crystal & space group & case & functional & density of states within about 0.4 eV of the Fermi energy [states/eV per atom] \\
\hline
W$_5$MoN$_6$ & P3m1 & Ta$_{W}$ center (site 5 of 5), 1-in-20 replacement & AM05 & 0.670 \\